Within r2SCAN+rVV10, orthorhombic MoCe2N3 (Immm) is found to have a calculated E_g of 0.0 eV.
a hexagonal antiperovskite Ba3LiN(10-11) slab was studied in PBE, where its specific surface energy equals 0.3 J/m².
Within r²SCAN, rhombohedral GaIrCa2C6 (R3m) is found to have a density of 5.00 g/cm³, a formation energy with respect to competing phases of -27 meV per atom, a cohesion energy of 6.28 eV atom⁻¹ and an electronic density of states at the Fermi level N(E_F) of 0.30 per eV per atom.
rhombohedral Mg2SCl2 (R-3m) was studied in optB86b-vdW, where its total magnetic moment per atom equals 0.0 μ_B/atom.
A substitutional N impurity at the O site in tetragonal GaRbO2 (I-42d) was studied in the study of a defect (r2SCAN, against HSE06's band edges), where its ΔE_f of the defect at midgap under optimal growth conditions for its formation equals 2.08 eV.
Within r²SCAN, the neutral N vacancy in tetragonal CdCaN (P4/nmm) (N-rich growth conditions) is found to have an energy of formation of -0.7 eV.
Within r²SCAN, RaNiSi (Pnma) is found to have an average volume per atom of 26 Å³/atom.
a tetragonal Ni2NdSi2(103) slab (I4/mmm) was studied in BEEF-vdW, on RPBE's structures, where its BEEF-vdW nitrogen adsorption energy E_ads equals -0.76 eV.
tetragonal OsLaSi (P4/nmm) was studied in r²SCAN, where its density equals 9.08 g/cm³, its cohesion energy equals 6.28 eV atom⁻¹ and its electronic density of states at the Fermi level N(E_F) equals 0.724 per eV per atom.
The (211) surface of Nb3Sb4Te3 (Im-3m) was studied in r²SCAN, where its work function equals 4.7 eV.
Within r2SCAN+D4, tetragonal BiLaO2Se (I4mm) is found to have an average volume per atom of 19 Å³/atom.
Mg3Al2O6 (C2/m) was studied in r²SCAN, where its average volume per atom equals 9 Å³/atom.
Within r²SCAN, alpha-gallium fluoride is found to have a total magnetic moment per atom of 0.0 μ_B/atom.
Si: the Si(001) surface with 1 Cl, 1 P, 1 Si and 2 H added, structure 59d593 was studied in r²SCAN, where its ΔE vs. initial structure equals -4.60 eV.
Hf2ReOs (Fm-3m) was studied in r²SCAN, where its density equals 17.72 g/cm³, its formation energy with respect to competing phases equals 8 meV per atom, its cohesion energy equals 7.66 eV atom⁻¹ and its electronic density of states at the Fermi level N(E_F) equals 0.77 per eV per atom.
Ta in Cu at 575 °C and −0.8 GPa was studied in VASP (PBE) (remark: positive pressure is hydrostatic tension), where its impurity–vacancy binding energy equals 0.0847 eV, its solute relaxation volume equals 8.42 Å^3, its attempt frequency equals 3.97 THz and its log₁₀ D_solute (cm²/s) equals -12.74.